Q: What does DFT-r2SCAN give for YZr2Cu (space group P4mm, No. 99)?
A: The wavelength of the reflectance dip is 520 nm and the reflectance at the dip is 48 %.

Task: estimate the DFT-r2SCAN result for Cs3Tm(PO4)2 (space group P-3m1).
Answer: m* of holes parallel to the (001) plane 7.2 mₑ and c-axis hole mass m_h,c 3.7 mₑ